| Formula | Symmetry | System | Method | Remark | Result |
|---|---|---|---|---|---|
| C | Fd-3m | Cd on C's site, charge -2, no free-carrier scattering | r²SCAN + T-matrix and Boltzmann transport | this method missed its lab check on dopants that give free carriers | phonon thermal conductivity at 300 K and a defect density of 1 × 10¹⁷ cm⁻³ 2310 W m⁻¹ K⁻¹; kL (300 K, defect conc. 1e18 cm⁻³) 2140 W m⁻¹ K⁻¹; 300 K lattice thermal conductivity at a defect density of 1E19 cm-3 1440 W m⁻¹ K⁻¹; κL at 300 K with 1 × 10²⁰ defects/cm³ 454 W m⁻¹ K⁻¹ |
| InAs | - | H replacing As (HAs), relaxed off-site H, interstitial–vacancy-like configuration, defect charge +2, excluding scattering by free electrons and holes | HSE06 (partly with r²SCAN force constants) + T-matrix and Boltzmann transport | the same calculation in r2SCAN missed its lab check on dopants that give free carriers; the defect's scattering is probably a little low | phonon thermal conductivity at 300 K and a defect density of 1 × 10¹⁷ cm⁻³ 27.1 W m⁻¹ K⁻¹; kL (300 K, defect conc. 1e18 cm⁻³) 25.6 W m⁻¹ K⁻¹; 300 K lattice thermal conductivity at a defect density of 1E19 cm-3 19.0 W m⁻¹ K⁻¹; κL at 300 K with 1 × 10²⁰ defects/cm³ 9.32 W m⁻¹ K⁻¹; κL at 300 K with 1 × 10²¹ defects/cm³ 3.68 W m⁻¹ K⁻¹ |
| corundum (Al2O3) | - | Fe in an interstitial position (Fe_i), charge state +2, free-carrier scattering neglected, defect concentration 1 × 10²⁰ cm⁻³, directionally averaged | r²SCAN + T-matrix and Boltzmann transport | this method missed its lab check on dopants that give free carriers; the defect's scattering is probably a little low | lattice thermal conductivity at 300 K with a boundary scattering length of 20 nm 10.7 W m⁻¹ K⁻¹; lattice thermal conductivity at 300 K with a boundary scattering length of 100 nm 17.2 W m⁻¹ K⁻¹; lattice thermal conductivity at 300 K with a boundary scattering length of 1000 nm 25.7 W m⁻¹ K⁻¹ |
| cubic BAs | - | Mg in an interstitial position (Mg_i), charge state +2, free-carrier scattering neglected, defect concentration 1 × 10²⁰ cm⁻³ | PBEsol (partly with r²SCAN force constants) + T-matrix and Boltzmann transport | the same calculation in r2SCAN missed its lab check on dopants that give free carriers; from a small supercell, whose images affect the defect strongly | lattice thermal conductivity κL at 300 K with the defect modeled as a massless force-constant perturbation 178 W m⁻¹ K⁻¹ |
| beta-Ga2O3 | C2/m | Sn on Ga's site, octahedral Ga site, charge +1, no free-carrier scattering, 1e20 defects/cm³, averaged over directions | r²SCAN + T-matrix and Boltzmann transport | this method missed its lab check on dopants that give free carriers; the defect's scattering is probably a little low | lattice thermal conductivity at 300 K with a boundary scattering length of 20 nm 5.86 W m⁻¹ K⁻¹; lattice thermal conductivity at 300 K with a boundary scattering length of 100 nm 9.55 W m⁻¹ K⁻¹; lattice thermal conductivity at 300 K with a boundary scattering length of 1000 nm 14.5 W m⁻¹ K⁻¹ |
| wurtzite BeO | P6_3mc | B replacing Be (BBe), defect charge -1, B in a relaxed off-site position, scattering by free carriers excluded, 1e20 defects per cm³, mean over crystal directions | r²SCAN + T-matrix and Boltzmann transport | this method missed its lab check on dopants that give free carriers; the defect's scattering is probably a little low | lattice thermal conductivity at 300 K with a boundary scattering length of 20 nm 39.0 W m⁻¹ K⁻¹; lattice thermal conductivity at 300 K with a boundary scattering length of 100 nm 73.9 W m⁻¹ K⁻¹; lattice thermal conductivity at 300 K with a boundary scattering length of 1000 nm 107 W m⁻¹ K⁻¹ |
| zinc-blende GeSi | F-43m | Ca replacing Ge (CaGe), 1×10²⁰ cm⁻³ of off-center calcium in the -2 charge state, ordered host model, no scattering by free electrons or holes | r²SCAN + T-matrix and Boltzmann transport | this method missed its lab check on dopants that give free carriers; the real, disordered material conducts heat much less well; rough, as an atom is too loosely held to be harmonic | lattice thermal conductivity at 300 K with a boundary scattering length of 20 nm 6.11 W m⁻¹ K⁻¹; lattice thermal conductivity at 300 K with a boundary scattering length of 100 nm 10.2 W m⁻¹ K⁻¹; lattice thermal conductivity at 300 K with a boundary scattering length of 1000 nm 15.6 W m⁻¹ K⁻¹ |
| 4H-SiC | - | Ga replacing Si (GaSi), 4H, hexagonal silicon site, -1 charge state, defect density 1e20 cm⁻³, electron-phonon scattering neglected, isotropic average | HSE06 (partly with r²SCAN force constants) + T-matrix and Boltzmann transport | the same calculation in r2SCAN missed its lab check on dopants that give free carriers; from a small supercell, whose images affect the defect strongly | lattice thermal conductivity at 300 K with defect scattering from the mass difference only 251 W m⁻¹ K⁻¹ |
| wurtzite AlN | P63mc | Sn on Al's site, charge +1, no free-carrier scattering, 1e20 defects/cm³ | PBEsol (partly with r²SCAN force constants) + T-matrix and Boltzmann transport | the same calculation in r2SCAN missed its lab check on dopants that give free carriers; the defect's scattering is probably a little low | κ_lat perpendicular to c at 300 K 125 W m⁻¹ K⁻¹; phonon thermal conductivity parallel to the c-axis at T = 300 K 126 W m⁻¹ K⁻¹ |
| GaN | - | H in an interstitial position (H_i), q = -1, without phonon-carrier scattering, orientational average | r²SCAN + T-matrix and Boltzmann transport | this method missed its lab check on dopants that give free carriers; the defect's scattering is probably a little low | phonon thermal conductivity at 300 K and a defect density of 1 × 10¹⁷ cm⁻³ 240 W m⁻¹ K⁻¹; kL (300 K, defect conc. 1e18 cm⁻³) 239 W m⁻¹ K⁻¹; 300 K lattice thermal conductivity at a defect density of 1E19 cm-3 225 W m⁻¹ K⁻¹; κL at 300 K with 1 × 10²⁰ defects/cm³ 158 W m⁻¹ K⁻¹; κL at 300 K with 1 × 10²¹ defects/cm³ 65.3 W m⁻¹ K⁻¹ |
| InP | - | Ga replacing In (GaIn), charge-neutral | r²SCAN + T-matrix and Boltzmann transport | this method missed its lab check | phonon thermal conductivity at 300 K and a defect density of 1 × 10¹⁷ cm⁻³ 64.2 W m⁻¹ K⁻¹; kL (300 K, defect conc. 1e18 cm⁻³) 63.6 W m⁻¹ K⁻¹; 300 K lattice thermal conductivity at a defect density of 1E19 cm-3 59.0 W m⁻¹ K⁻¹; κL at 300 K with 1 × 10²⁰ defects/cm³ 39.5 W m⁻¹ K⁻¹; κL at 300 K with 1 × 10²¹ defects/cm³ 17.5 W m⁻¹ K⁻¹ |
| ZnInGaO4 | R3m | Si on In's site, ordered model, charge +1, no free-carrier scattering, 1e20 defects/cm³, averaged over directions | HSE06 (partly with r²SCAN force constants) + T-matrix and Boltzmann transport | the same calculation in r2SCAN missed its lab check on dopants that give free carriers; the defect's scattering is probably a little low; the real, disordered material conducts heat much less well | lattice thermal conductivity at 300 K with a boundary scattering length of 20 nm 5.26 W m⁻¹ K⁻¹; lattice thermal conductivity at 300 K with a boundary scattering length of 100 nm 9.25 W m⁻¹ K⁻¹; lattice thermal conductivity at 300 K with a boundary scattering length of 1000 nm 15.7 W m⁻¹ K⁻¹ |